Simulation summary

When orthorhombic Lu2W3O12 (compare: mixture) is calculated with PBEsol against the same mixture relaxed again, the PBEsol energy relative to the mixture of competing phases is 8 meV atom⁻¹.
We ran DFT (r2SCAN) on the TiIr3Al2(103) surface [P4/mmm] and found that its E_surf is 2.07 J m-2.
We ran derived from HSE06, and from the study of self-trapping (r2SCAN, with the carrier's self-interaction removed), with any spin-orbit correction on alpha-BiTaO4 and found that its calculated conduction band minimum relative to the small hole polaron level, with any spin-orbit correction to E_g is 2.72 eV.
Experiment gives AgO (P21/c) a density of 7.483 g/cm³ (298 K). We ran DFT (r2SCAN) on AgO [P21/c] and found that its volumetric mass density is 7.60 g cm⁻³, its energy relative to competing phases is -38 meV atom⁻¹ and its atomisation energy per atom is 3.00 eV atom⁻¹.
We ran r2SCAN+U on Li2CoTi4O4(AsO4)4 [P1] (remark: the magnetic order is undecided) and found that its magnetization M is 0.10 μ_B/atom.
We ran RPBE on the SrHf3N4(0001) surface [P6_3/mmc] and found that its RPBE ΔE_ads(*H) is -0.47 eV, its RPBE ΔE_ads(*S) is -2.28 eV and its RPBE adsorption energy of H relative to that of S is 1.81 eV.
We ran hybrid DFT (HSE06) on ZrMo7S16 [Cm] and found that its calculated E_g (with SOC) is 0.06 eV.
We ran DFT (r2SCAN) on RbPO3 [P2_1/c] and found that its elastic shear modulus is 15 GPa and its elastic modulus (E) is 38 GPa.
When the neutral sulfur vacancy in CsNaCdS2 [I-4m2] (S-rich) is calculated with hybrid DFT (HSE06), the ΔE_f is 3.14 eV.
When the Zr2CdC(0001) surface [P6_3/mmc] is calculated with DFT (r2SCAN), the ΔE_F* (r2SCAN) is -3.33 eV.
We ran DFT (r2SCAN) on Ni7InSi16 [Fm-3m] and found that its bulk elastic modulus is 139 GPa.
When the B27 YCu(210) surface is calculated with DFT (r2SCAN), the E_vac − E_F is 3.40 eV.